First-principles data

Cs6O2Te [P-31m] by r2SCAN+rVV10 → net moment 0.00 μB/atom
H1 Nb2 Te4 [R3m, rhombohedral] by r²SCAN → net moment 0.14 μB/atom
intermetallic LiRhPdSn [F4̄3m, cubic] by r²SCAN → net moment 0.00 μB/atom
intermetallic CaCuZn₄ [P6̄m2, hexagonal] by r²SCAN → net moment 0.00 μB/atom
cesium gold oxide (Cs₃AuO) [R3̄, rhombohedral] by r2SCAN+rVV10 → net moment 0.00 μB/atom
B1 Ce1 K1 O6 Te1 [R3, rhombohedral] by r2SCAN+rVV10 → net moment 0.00 μB/atom
scandium aluminum oxide (ScAlO₃) [R3c, rhombohedral] by r2SCAN+rVV10 → net moment 0.00 μB/atom
Cl1 I2 In3 [Cmcm, orthorhombic] by r2SCAN+rVV10 → net moment 0.00 μB/atom
O5 P1 Ta1 [P4̄m2, tetragonal] by r²SCAN → net moment 0.00 μB/atom
SrBi2Sb2O9 [I4/mmm] by r²SCAN → net moment 0.00 μB/atom
intermetallic YPt₂In₇ [I4/mmm, tetragonal] by r²SCAN → net moment 0.00 μB/atom
rock-salt ErS by r²SCAN (remark: 4f moments left out) → net moment 0.00 μB/atom